DFT results

We ran PBEsol+DMFT on Ta3PdAu2 in P4/mmm and found that its largest long-lived d-shell local moment in the paramagnetic state is 0.026 μB, its max. d-shell μ_inst is 0.842 μB and its quasiparticle mass enhancement factor m*/m_b is 1.005.

When triclinic ZnSnGePAs in P1, No. 1 (biaxially strained by +1% in the (001) plane) is calculated with r²SCAN, the computed lowest direct bandgap is 0.427 eV.

When rhombohedral TiV3C3 in R3m, No. 160 (biaxially strained by -3% in the (0001) plane) is calculated with GFN1-xTB (tight binding), the cell volume per atom is 9.5 Å³ per atom.

We ran GGA-PBEsol on rhombohedral Rb2MoWCl12 in R-3m, No. 166 (biaxially strained by +1.5% in the (0001) plane) and found that its spin polarisation in the vicinity of the Fermi level is 67.09 %, its maximum local spin moment is 1.078 μB, its elastic strain energy is 0.505 meV atom⁻¹ and its mean in-plane stress (negative in compression) is 0.272 GPa.

We ran HSE on rhombohedral RuAgF6 in R-3, No. 148 (under uniaxial strain of -1.2% in the [0001] direction) and found that its cell volume per atom is 17.2 Å³ per atom.

We ran GGA-PBEsol on tetragonal LiCu2InTiSe4 in P-42m, No. 111 and found that its enthalpy of formation is -0.61 eV atom⁻¹.

When Mg2CuScSe4 in I-4 (at 6 GPa) is calculated with r²SCAN, the computed lowest direct bandgap is 2.396 eV.

When Cr3Fe in Cmcm (-0.8% biaxial strain in the (001) plane) is calculated with GGA-PBEsol, the spin polarisation in the vicinity of the Fermi level is 50.68 %, the maximum local spin moment is 1.038 μB, the elastic strain energy is 2.184 meV atom⁻¹ and the mean in-plane stress (negative in compression) is -3.801 GPa.

When rutile VO2 in P42/mnm (-1.5% uniaxial strain along [110]) is calculated with HSE, the maximum local spin moment is 1.025 μB.

We ran GGA-PBEsol on Mn5ZnGa4 in P4/mmm (+1.6% biaxial strain in the (001) plane) and found that its DOS near E_F (about ±0.2 eV) is 0.539 states/eV per atom, its spin polarisation in the vicinity of the Fermi level is -35.39 %, its maximum local spin moment is 2.578 μB and its mean in-plane stress (negative in compression) is 2.817 GPa.

We ran GGA-PBEsol on hexagonal Co6VSi4 in P-6m2, No. 187 (in the unit cell of Co6ZrSi4) and found that its DOS near E_F (about ±0.4 eV) is 1.005 states/eV per atom, its spin polarisation in the vicinity of the Fermi level is 23.29 % and its maximum local spin moment is 1.040 μB.

We ran MACE-MPA-0 (machine-learned potential) on Be2PbS3 in P-3m1 and found that its cell volume per atom is 16.4 Å³ per atom.

We ran GGA-PBEsol on tetragonal Cs2RuCl5Br in I4mm, No. 107 (under uniaxial strain of +0.75% in the [100] direction) and found that its computed E_gap is 0.00 eV.

When hexagonal TiMo2TaS8 in P-6m2, No. 187 (under uniaxial strain of +1.6% in the [1-100] direction) is calculated with GFN1-xTB (tight binding) (remark: doubtful: it relaxed to a cell whose proportions differ from the given one's by over 8%), the DOS near E_F (about ±0.4 eV) is 0.466 states/eV per atom, the elastic strain energy is 1.736 meV atom⁻¹ and the uniaxial stress (+ tensile, − compressive) is 1.920 GPa.

We ran PET-OMat-S (machine-learned potential) on trigonal Ni2AuTe6 in P-31m, No. 162 and found that its lowest q = 0 optical phonon frequency ν_opt (minus sign if imaginary) is 46.11 1/cm.

We ran HSE on triclinic CdBiAsO5 in P-1, No. 2 (biaxially strained by -1.5% in the (001) plane) and found that its computed E_gap is 4.38 eV.

We ran PET-MAD-S 1.6 (machine-learned potential) on trigonal Mg5BeS3Se3 in P3m1, No. 156 and found that its enthalpy of formation is -1.45 eV atom⁻¹.

When triclinic C10H8BrNO2S in P-1, No. 2 is calculated with rVV10, the polycrystalline shear modulus in the Voigt-Reuss-Hill approximation is 4.06 GPa, the VRH-averaged elastic modulus E is 10.92 GPa and the isotropic Poisson ratio (VRH) is 0.344.

When an atomically thin sheet of MoReSe4 (uniaxial strain ε_xx = +1%, x ∥ shortest lattice vector) is calculated with r²SCAN, the lateral strain ε_lat (in-plane) is -0.164 %.

When trigonal Zr3TaIn2C2 in P3m1, No. 156 is calculated with GGA-PBEsol, the incompressibility is 138 GPa.

We ran HSE12s on monoclinic Pb4CdSnS6 in P2/m, No. 10 (remark: doubtful: the gap is so narrow that the bands may be inverted) and found that its hole effective mass (harmonic mean over directions) is 0.084 mₑ.

We ran HSE06+D3 on monoclinic C4H4Cl2HgN2O in P21/c, No. 14 (under an applied pressure of 4.5 GPa) and found that its m_e* is 1.45 mₑ.

When trigonal In3BN2P2 in P3m1, No. 156 ((0001) plane strained biaxially by -3.6%, remaining dimensions unchanged) is calculated with r²SCAN, the average nearest-neighbour interatomic distance is 2.011 Å, the min. In–1NN distance is 2.094 Å and the maximum distance from In to its first-shell neighbors is 2.151 Å.

We ran PBEsol+DMFT on triclinic La4PdPt3Si4 in P1, No. 1 (Cm atomic arrangement) and found that its largest long-lived d-shell local moment in the paramagnetic state is 0.000 μB, its max. d-shell μ_inst is 0.739 μB and its quasiparticle mass enhancement factor m*/m_b is 1.001.

When CO2 in P42/mnm (at 4 GPa) is calculated with MVS, the median photon energy of the optical transitions is 10.64 eV.

We ran GAM on trigonal NaAg2TlSe2 in P-3m1, No. 164 and found that its polycrystalline shear modulus in the Voigt-Reuss-Hill approximation is 7.85 GPa, its VRH-averaged elastic modulus E is 21.25 GPa, its C11 is 55.00 GPa, its C12 is 35.28 GPa, its C13 is 12.18 GPa and its C33 is 23.24 GPa.

When monoclinic MgZn2Cl6 in C2/m, No. 12 is calculated with rVV10, the computed E_gap is 3.87 eV.

When Ge4SSeTe2 in R3m (R3m order with 30% unlike pairs) is calculated with HSE (remark: doubtful: it includes the strain energy of another functional's geometry), the total energy with respect to the R3m configuration with 20% unlike-atom pairs is 1.042 meV atom⁻¹.

We ran PBEsol+D3(BJ) on Lu2SSe2 in C2/m (C2/m order) (remark: doubtful: it includes the strain energy of another functional's geometry) and found that its enthalpy of formation is -1.93 eV atom⁻¹.

We ran LDA on monoclinic HfSSe in P2, No. 3 and found that its cell volume per atom is 27.2 Å³ per atom.

Experiment gives PtTe2 (P-3m1) a formation enthalpy of -14 kcal/mol (298 K). When cubic PtTe2 in Pa-3, No. 205 is calculated with rev-vdW-DF2, the enthalpy of formation is -0.24 eV atom⁻¹.

When monoclinic MgBeZn4S6 in Cm, No. 8 (under uniaxial strain of +2% in the [100] direction) is calculated with GGA-PBEsol, the hole effective mass (harmonic mean over directions) is 0.559 mₑ, the elastic strain energy is 1.971 meV atom⁻¹ and the uniaxial stress (+ tensile, − compressive) is 1.775 GPa.